With DFT-LDA, we obtain for a (1 1 0)-oriented PdPtZrMg surface [F-43m] (13.7 Å film) (remark: doubtful) an average DOS within approximately ±0.2 eV of the Fermi level of 0.660 states/eV per atom.
With optPBE-vdW, we obtain for a (11-20)-oriented Pd2La2SiAs surface [P-6m2] (4.3 Å film) an average DOS within approximately ±0.2 eV of the Fermi level of 0.763 states/eV per atom.
Calculations on the (110) surface of SrCa2Al [P4mm] (5.4 Å film) with AM05 (remark: doubtful) yield an average DOS within approximately ±0.2 eV of the Fermi level of 1.028 states/eV per atom.
With DFT (r2SCAN), we obtain for a (11-20)-oriented PtCoGe4 surface [R-3m] (4.1 Å film) an average DOS within approximately ±0.2 eV of the Fermi level of 0.500 states/eV per atom.
Calculations on BiSrAs [Cmcm] with hybrid DFT (HSE06) (remark: doubtful) yield an average DOS within approximately ±0.2 eV of the Fermi level of 0.295 states/eV per atom.
With r²SCAN+SOC, we obtain for a (0 1 0)-oriented MoNbTaP3 surface [Cm] (8.2 Å film) an average DOS within approximately ±0.2 eV of the Fermi level of 0.687 states/eV per atom.
With BEEF-vdW, we obtain for a (0 1 0)-oriented Mo2La2C3 surface [C2/m] (8.6 Å film) an average DOS within approximately ±0.2 eV of the Fermi level of 0.528 states/eV per atom.
Calculations on the (101) surface of Ir4CuAl5 [P4/mmm] (8.8 Å film) with HLE17 yield an average DOS within approximately ±0.2 eV of the Fermi level of 0.460 states/eV per atom.
Calculations on the (111) surface of RhIn2 [Fm-3m] (10.9 Å film) with DFT-LDA yield an average DOS within approximately ±0.2 eV of the Fermi level of 0.569 states/eV per atom.
Calculations on AgPt4 [R-3m] with r²SCAN+D3(BJ)-ATM yield an average DOS within approximately ±0.2 eV of the Fermi level of 1.264 states/eV per atom.
With hybrid DFT (HSE06), we obtain for the (110) surface of TiNb2CN2 [I4/mmm] (6.5 Å film) an average DOS within approximately ±0.2 eV of the Fermi level of 0.276 states/eV per atom.
Calculations on the (311) surface of IrSn2 [Fm-3m] (5.7 Å film) with DFT (r2SCAN) yield an average DOS within approximately ±0.2 eV of the Fermi level of 0.522 states/eV per atom.